DFT results

Task: estimate the ωB97M-V//ωB97X-D3(BJ) result for gaseous BaI (name: barium monoiodide).
Answer: proportion of Ba 6s character in the vertically ionised molecular orbital 87 %, fraction of the vertically ionized orbital outside the occupied free-atom shells 10 % and r_rms (ionized orbital, vertical ionization) 2.7 angstrom